Simulation summary

When the reaction Hf-O + NH3 → Hf-NH2 + H-O of one molecule with one Hf-O bond in amorphous HfO2 (at one 2.04 Å bond picked as typical, with the attacked Hf bonded to 6 O, and the leaving O to 3 Hf at angles of 103° and 140° to the bond, with the molecule beside it, before it reacts) is calculated with r2SCAN+rVV10 (remark: a learned potential made the glass; other bonds change too), the r(Hf_attacked–O_leaving) is 2.05 angstrom, the distance from the molecule-derived N to the attacked Hf site is 4.02 angstrom, the separation of the migrating hydrogen from the molecule-derived nitrogen is 1.08 angstrom and the distance between the leaving O and the transferred H is 3.24 angstrom. When the reaction Hf-O + H2O → Hf-OH + H-O of one molecule with one Hf-O bond in amorphous HfSiO4 (at one 2.24 Å bond picked as typical, with the attacked Hf bonded to 6 O, and the leaving O to 1 Si and 2 Hf at angles of 104° and 127° to the bond, with the molecule beside it, before it reacts) is calculated with r2SCAN+rVV10 (remark: a learned potential made the glass; other bonds change too), the r(Hf_attacked–O_leaving) is 2.18 angstrom, the distance from the molecule-derived O to the attacked Hf site is 4.56 angstrom, the separation of the migrating hydrogen from the molecule-derived oxygen is 0.98 angstrom and the distance between the leaving O and the transferred H is 2.69 angstrom.